According to vdW-DF2, the ILiNiO6(11-20) surface [P312] (9.9 Å film) has a conduction band minimum below the vacuum level of 7.39 eV. At the GGA-PBE level, a free-standing 2D crystal of BiSbSnTe4 shows a conduction band minimum below the vacuum level of 4.22 eV. At the GGA-PBE level, the (11-20) surface of GeSi2C2Sn [P3m1] (3.5 Å film) shows a conduction band minimum below the vacuum level of 4.00 eV. According to GGA-PBEsol, the hexagonal lanthana(0001) surface (6.0 Å film) has a conduction band minimum below the vacuum level of 1.72 eV. As measured, La2O3 (P-3m1) has an electron affinity of 1.9 eV. At the PBE+D3(BJ) level, a free-standing 2D crystal of SSe3Sn2 [Pm] (2 layers) (remark: doubtful) shows a conduction band minimum below the vacuum level of 5.39 eV. At the HSE06@PBE level, a free-standing 2D crystal of In2SSe [R3m] (2 layers) (remark: doubtful) shows a conduction band minimum below the vacuum level of 4.66 eV. According to GGA-PBE, the Al2AsGa3P4(11-20) surface [R3m] (7.9 Å film) has a conduction band minimum below the vacuum level of 4.16 eV. According to AM05, a sheet of MgZnCl4 has a conduction band minimum below the vacuum level of 3.15 eV. At the GGA-PBE level, the Ge2SeSn2Te3(0 1 0) surface [Cm] (10.8 Å film) shows a conduction band minimum below the vacuum level of 4.08 eV. According to GGA-PBE, a film, in (110) orientation, of SSeSn (about 8 Å thick ({100} on the underlying cubic axes), with O for the outermost S) has a conduction band minimum below the vacuum level of 5.30 eV. According to optB88-vdW, a free-standing 2D crystal of GeSb2Se2Te2 [R3m] (2 layers) (remark: doubtful) has a conduction band minimum below the vacuum level of 4.78 eV. According to revPBE+D3(BJ), the (11-20) surface of GaAlPSb [R3m] (8.2 Å film) has a conduction band minimum below the vacuum level of 4.03 eV. At the LDA level, the Br4Cd3F2(1 0 0) surface [I4/mmm] (7.9 Å film) shows a conduction band minimum below the vacuum level of 4.74 eV. According to HSE06@PBE, the wurtzite magnesium telluride(10-10) surface [P63mc] (8.0 Å film) has a conduction band minimum below the vacuum level of 3.09 eV. According to r2SCAN+D3(BJ), the (11-20) surface of NaSnN [P63mc] (8.3 Å film) has a conduction band minimum below the vacuum level of 2.81 eV. At the GGA-PBEsol level, the platinum ditelluride(10-10) surface [P-3m1] (3.5 Å film) shows a conduction band minimum below the vacuum level of 4.28 eV.